DFT results

InOBr (Pmmn), Cd substituting for In, 1 in 8
functional: PBE+D3(BJ)
lattice constant a: 3.635 Å
lattice constant b: 4.123 Å
lattice constant c: 8.679 Å
mean distance from the doped site to its 4 nearest neighbours: 2.312 Å
change in volume per atom: 0.212 %